Calculated properties

InGaZnO₄ in the amorphous phase, O atom (bonded to 2 In, 1 Ga and 1 Zn; 2.54 Å from the defect) at an O vacancy holding one H (charge +1; as H on metal; the missing O was bonded to 2 In, 1 Ga and 1 Zn; nearest metals Ga at 2.0 Å, In at 2.3 Å, Zn at 2.3 Å, In at 2.4 Å and Zn at 3.3 Å); r2SCAN meta-GGA (remark: not checked against measurements; a learned potential made the glass; without the cell's charged background, about 0.2 eV higher per unit of positive charge; with the core hole its sign may differ); O 1s binding energy shift in the initial-state approximation, relative to the O mean in the pristine film: 0.41 eV; initial-state contribution to the O 1s binding energy shift, referenced to the same atom with no defect present: 0.10 eV